LaPd2Sb2 [P4/nmm] by r2SCAN+rVV10 => mean density of states in a window of roughly ±0.4 eV centred on EF 0.366 states/eV per atom
α-NiS [P63/mmc], Au substituting for Ni, 5.56% Au by DFT (PBE) => mean density of states in a window of roughly ±0.4 eV centred on EF 0.707 states/eV per atom
Ni2CoSi6 [P-3m1, trigonal], substitutional aluminum on the silicon site (Al_Si) (next to 3 Co, 1 Ni and 6 Si), sublattice concentration 1/24 by DFT (PBEsol) => mean density of states in a window of roughly ±0.4 eV centred on EF 0.215 states/eV per atom
Mn2SrAs2 [P-3m1, trigonal], substitutional germanium on the arsenic site (Ge_As), sublattice concentration 1/12 by r2SCAN meta-GGA (remark: not the ground state) => mean density of states in a window of roughly ±0.4 eV centred on EF 0.735 states/eV per atom, DOS spin polarization near EF -33.32 %, net spin magnetic moment per cell 39.38 Bohr magnetons, largest atomic spin magnetic moment 3.636 Bohr magnetons
Sn2CuAg5 [Pmm2, orthorhombic] by DFT (PBEsol) => mean density of states in a window of roughly ±0.4 eV centred on EF 0.262 states/eV per atom
VNb3N4 [P-6m2, hexagonal] by DFT (PBE) => mean density of states in a window of roughly ±0.4 eV centred on EF 0.304 states/eV per atom
PbSc3C [P4/mmm, tetragonal], -1.5% biaxial strain in the (001) plane, indexed on the ordered cell by DFT (PBE) => mean density of states in a window of roughly ±0.4 eV centred on EF 0.466 states/eV per atom
ZrTaNbGa9 [Cm] by DFT (PBE) => mean density of states in a window of roughly ±0.4 eV centred on EF 0.220 states/eV per atom
Mo2WNbS8 [P3m1, trigonal], neutral tungsten-on-molybdenum antisite defect (W_Mo) (site 1 of 2), 36-atom simulation cell by PBE+D3(BJ) => mean density of states in a window of roughly ±0.4 eV centred on EF 0.188 states/eV per atom
bcc elemental barium by WC => mean density of states in a window of roughly ±0.4 eV centred on EF 1.401 states/eV per atom
InMg3Ca2 [R-3m, rhombohedral], substitutional cadmium on the magnesium site (Cd_Mg), sublattice concentration 1/12 by DFT (PBEsol) => mean density of states in a window of roughly ±0.4 eV centred on EF 0.602 states/eV per atom
NbMoS2Se2 [P-6m2, hexagonal] by DFT (PBE) => mean density of states in a window of roughly ±0.4 eV centred on EF 0.425 states/eV per atom